First-principles data

According to r²SCAN+rVV10, orthorhombic W4Cr3ReSn4 [Amm2, #38] has a mean density of states in a window of roughly ±0.4 eV centred on E_F of 0.457 states/eV per atom.
At the HISS level, orthorhombic MgNi2 [Pnma, #62] shows a mean density of states in a window of roughly ±0.4 eV centred on E_F of 0.416 states/eV per atom.
According to r²SCAN+SOC, Y4Ir7Pb6 [Im-3m] (+1% uniaxial strain along [001], other dimensions held) has a mean density of states in a window of roughly ±0.4 eV centred on E_F of 0.404 states/eV per atom.
At the WC level, FePdSe4 [P21/c] shows a mean density of states in a window of roughly ±0.4 eV centred on E_F of 0.639 states/eV per atom.